Compound & Space group & Theory & Remark & Result \\
\hline
Ni₇SbP₂ & No. 139 & r²SCAN & metallic, and in good metals electrons carry most of the heat & bulk over shear modulus 3.11; longitudinal sound speed 5.83 km/s; transverse sound speed 2.76 km/s; mean sound speed 3.11 km/s; Debye temperature 404 K; minimum lattice thermal conductivity 1.2 W/(m K) \\
Sr₂Au₂Ga₃ & No. 12 & r²SCAN & - & unscreened plasma energy of free electrons 3.86 eV; least unscreened plasma energy over polarisations 2.21 eV; lowest plasmon 11.68 eV; plasmonic quality −ε1/ε2 at 633 nm 0.56; sunlight absorbed by an opaque piece 40 %; daylight through a 10 nm film 38 % \\
NiPdZn₅ & No. 123 & r²SCAN & - & elastic constant (C11) 184 GPa; elastic constant (C12) 57.0 GPa; elastic constant (C13) 115 GPa; elastic constant (C33) 145 GPa; elastic constant (C44) 41.4 GPa; elastic constant (C66) 7.0 GPa \\
V(CO₃)₂ & No. 14 & r2SCAN+U & - & electron density of states mass 1.8 m_e; effective density of conduction states at 300 K 6.1e+19 per cm³; distance to the next conduction band of its spin 0.00 eV; distance to the conduction bottom of the other spin 0.70 eV; hole mass 5.5 m_e; hole density of states mass 5.2 m_e \\